DFT results

| Crystal | Space group | Method | Magnetization M [Bohr magnetons per atom] |
|---|---|---|---|
| RbBCl4 | I41/a, tetragonal | r2SCAN+rVV10 | 0.0 |